Calculated properties

According to scalar-relativistic r²SCAN, the Li–Al pair (neutral atoms, isolated) (lowest electronic state found, positive if the Al end is positive) has a dipole moment with the atoms 1.2 Å apart of -1.62 D, a dipole moment with the atoms 1.3 Å apart of -1.68 D, a dipole moment with the atoms 1.4 Å apart of -1.74 D, a dipole moment with the atoms 1.5 Å apart of -1.82 D, a dipole moment with the atoms 1.6 Å apart of -1.94 D and a dipole moment with the atoms 1.8 Å apart of -2.32 D. According to ωB97X-D3(BJ), gaseous Si(CH3)3(NHSi(CH3)3) has a molecular dipole moment of 0.46 D. According to PBE0-D3(BJ), gaseous InMe2(OCH2CF3) has a dipole moment μ of 3.35 D, an energy of the highest-lying occupied molecular orbital of -7.46 eV, a calculated ΔE_HOMO-LUMO of 6.53 eV, a zero-point vibrational energy of 309.6 kJ mol⁻¹, a molar entropy under standard conditions of pressure, 298 K of 476 J/(mol K) and a harmonic frequency of the mode with the highest IR intensity of 1200 cm-1. According to ωB97M-V without VV10//ωB97X-D3(BJ), gaseous RuCp(SiH3)(CO)2 (name: dicarbonyl(cyclopentadienyl)(silyl)ruthenium) has a molecular dipole moment of 4.12 D. According to ωB97M-V without VV10//ωB97X-D3(BJ), gaseous Ir(O2CH)3 (name: tris(formato)iridium) has a molecular dipole moment of 0.00 D. At the rev-vdW-DF2 level, gaseous Mg(thd)2(en) (from the crystal with space group P-1, 4 formula units per primitive cell, an ordered model of a disordered crystal) shows a molecular dipole moment of 4.18 D, a mean Mg–O bond distance of 2.027 Å and a mean Mg–N bond distance of 2.238 Å. At the scalar-relativistic r²SCAN level, the Xe–Cs pair (neutral atoms, isolated) (lowest electronic state found, positive if the Cs end is positive) shows a dipole moment with the atoms 0.35 Å apart of -0.24 D, a dipole moment with the atoms 0.4 Å apart of 0.21 D, a dipole moment with the atoms 0.45 Å apart of 0.30 D, a dipole moment with the atoms 0.5 Å apart of -0.16 D, a dipole moment with the atoms 0.6 Å apart of 0.25 D and a dipole moment with the atoms 0.7 Å apart of -0.08 D. At the scalar-relativistic r²SCAN level, an isolated pair of neutral Tc and W atoms (lowest electronic state found, positive if the W end is positive) shows a dipole moment with the atoms 0.35 Å apart of 2.81 D, a dipole moment with the atoms 0.4 Å apart of -1.18 D, a dipole moment with the atoms 0.45 Å apart of -0.49 D, a dipole moment with the atoms 0.5 Å apart of 0.49 D, a dipole moment with the atoms 0.6 Å apart of -2.65 D and a dipole moment with the atoms 0.7 Å apart of -2.04 D. At the scalar-relativistic r²SCAN level, the Y–W pair (neutral atoms, isolated) (lowest electronic state found, positive if the W end is positive) shows a dipole moment with the atoms 0.8 Å apart of -0.08 D, a dipole moment with the atoms 0.9 Å apart of -0.50 D, a dipole moment with the atoms 1 Å apart of -0.31 D, a dipole moment with the atoms 1.1 Å apart of -0.25 D, a dipole moment with the atoms 1.2 Å apart of -0.27 D and a dipole moment with the atoms 1.3 Å apart of -0.31 D. According to ωB97M-V without VV10//ωB97X-D3(BJ), gaseous TiI3 (name: titanium triiodide) has a molecular dipole moment of 0.01 D. According to ωB97M-V without VV10//ωB97X-D3(BJ), gaseous SiCl2(PMe3) (name: dichloro(trimethylphosphine)silicon) has a molecular dipole moment of 6.57 D. At the ωB97M-V without VV10//ωB97X-D3(BJ) level, gaseous MgH(vinyl) (name: hydrido(vinyl)magnesium) shows a molecular dipole moment of 0.43 D. According to ωB97M-V without VV10//ωB97X-D3(BJ), gaseous InCl2(OSiMe3) (name: dichloro(trimethylsiloxo)indium) has a molecular dipole moment of 1.58 D. At the ωB97M-V without VV10//ωB97X-D3(BJ) level, gaseous RuO(OH)2 (name: dihydroxooxoruthenium) (remark: a ground state's spin is unsure) shows a molecular dipole moment of 1.66 D. At the PBE0-D3(BJ) level, gaseous PPh3 shows a dipole moment μ of 1.46 D, an energy of the highest-lying occupied molecular orbital of -6.18 eV, a calculated ΔE_HOMO-LUMO of 5.42 eV, a zero-point vibrational energy of 722.3 kJ mol⁻¹, a molar entropy under standard conditions of pressure, 298 K of 516 J/(mol K) and a harmonic frequency of the mode with the highest IR intensity of 720 cm-1. At the ωB97M-V without VV10//ωB97X-D3(BJ) level, gaseous SiHCl3 (name: trichlorosilane (TCS)) shows a molecular dipole moment of 0.79 D and a static electronic polarizability (αxx + αyy + αzz)/3 of 9.76 Å³.